First-principles data

[vdW-DF2] Ti₆V₂CN₃ in Cm, no. 8: DOS near EF (about ±0.4 eV) = 0.696 states/eV per atom
[SCAN] PdRh2Se4 in I41/amd, neutral Pd vacancy, 28-atom cell: DOS near EF (about ±0.4 eV) = 0.526 states/eV per atom
[GGA-PBEsol] RuNiGe₄ (ruthenium nickel germanide) in I4/mcm, no. 140, gallium replacing germanium (Ga_Ge), 12.5% Ga: DOS near EF (about ±0.4 eV) = 0.414 states/eV per atom
[r²SCAN] Ca-Pt-Zn compound Ca₃Pt₇Zn₂ in C2/m, no. 12, neutral platinum vacancy (V_Pt) (7-fold site), 36-atom cell: DOS near EF (about ±0.4 eV) = 0.455 states/eV per atom
[GGA-PBEsol] Sr₂Mg₅Si₃ (strontium magnesium silicide) in P4mm, no. 99, neutral hydrogen interstitial (Hᵢ), 30-atom cell: DOS near EF (about ±0.4 eV) = 0.294 states/eV per atom
[HSE12s] Mg-Zn compound Mg₅Zn in Pmmm, no. 47, aluminum replacing zinc (Al_Zn), 1 in 12: DOS near EF (about ±0.4 eV) = 0.345 states/eV per atom
[HSE] Mo-Ru compound Mo₃Ru₅ in P6̄m2, no. 187: DOS near EF (about ±0.4 eV) = 0.730 states/eV per atom
[r²SCAN] Zr6PtPd in Pm-3, neutral Zr-on-Pt antisite, 32-atom cell: DOS near EF (about ±0.4 eV) = 1.129 states/eV per atom
[r2SCAN+SOC] ZrInTe in P4/nmm: DOS near EF (about ±0.4 eV) = 0.519 states/eV per atom
[N12] Ag5Sn in R32, Pb substituting for Ag (next to 10 Ag and 2 Sn), 1 in 20: DOS near EF (about ±0.4 eV) = 0.281 states/eV per atom
[r2SCAN+rVV10] ZrSnS₂Te₂ in P3m1, no. 156, tungsten replacing tin (W_Sn) (next to 6 Te), 1 in 8: DOS near EF (about ±0.4 eV) = 0.344 states/eV per atom
[GGA-PBEsol] Si8C2Sn3Ge3 in C2: DOS near EF (about ±0.4 eV) = 0.144 states/eV per atom, mixing enthalpy with respect to Pmm2 Si₄CGe₃ and Pmm2 Si₄CSn₃ = 18.12 meV/atom
[GGA-PBEsol] La-Co-Bi compound La₃CoBi in R3̄m, no. 166, silicon replacing bismuth (Si_Bi), 1 in 7: DOS near EF (about ±0.4 eV) = 0.866 states/eV per atom
[r2SCAN+SOC] Sr-Pd-Ga compound SrPd₂Ga₅ in Immm, no. 71, lanthanum replacing strontium (La_Sr), 1 in 4: DOS near EF (about ±0.4 eV) = 0.291 states/eV per atom
[r²SCAN] Mg2ZrPt3 in P-3m1, neutral Pt vacancy (next to 5 Mg and 3 Zr), 36-atom cell: DOS near EF (about ±0.4 eV) = 0.452 states/eV per atom
[r²SCAN] Fe-Co-Ni compound Fe₃Co₂Ni₅ in P3m1, no. 156, copper replacing nickel (Cu_Ni) (site 5 of 5), 20% Cu: DOS near EF (about ±0.4 eV) = 0.909 states/eV per atom, degree of spin polarisation around EF = -70.07 %, total spin magnetic moment of the cell = 14.67 Bohr magnetons, maximum spin magnetic moment on a single atom = 2.770 Bohr magnetons
[r²SCAN] LaIr2Al3 in Cmcm: DOS near EF (about ±0.4 eV) = 0.437 states/eV per atom
[HISS] Mo-Pt compound MoPt₄ in I4/mmm, no. 139: DOS near EF (about ±0.4 eV) = 0.634 states/eV per atom
[GGA-PBEsol] Y-Ru-Rh compound Y₄Ru₃Rh in P4/mmm, no. 123, cobalt replacing ruthenium (Co_Ru) (site 2 of 3), 1 in 12: DOS near EF (about ±0.4 eV) = 0.724 states/eV per atom
[r²SCAN] NaCl-type indium arsenide, hafnium replacing indium (Hf_In), 1 in 16: DOS near EF (about ±0.4 eV) = 0.472 states/eV per atom
[r2SCAN+rVV10] Ta₃Co₆AsP₅ in P31c, no. 159, far pair: DOS near EF (about ±0.4 eV) = 0.553 states/eV per atom
[r²SCAN] NaMoO2 in P-1 (remark: doubtful: the cell isn't fully relaxed): DOS near EF (about ±0.4 eV) = 0.009 states/eV per atom
[GGA-PBEsol] Pd-Cr-Cu compound Pd₄CrCu₁₁ in Amm2, no. 38, close pair: DOS near EF (about ±0.4 eV) = 0.449 states/eV per atom, degree of spin polarisation around EF = 25.63 %, total spin magnetic moment of the cell = 6.709 Bohr magnetons, maximum spin magnetic moment on a single atom = 2.925 Bohr magnetons, E_int of the pair (< 0 for attraction) = 0.125 eV
[optB86b-vdW] Nb₂ZrVB₃ (niobium zirconium vanadium boride) in Cm, no. 8: DOS near EF (about ±0.4 eV) = 0.524 states/eV per atom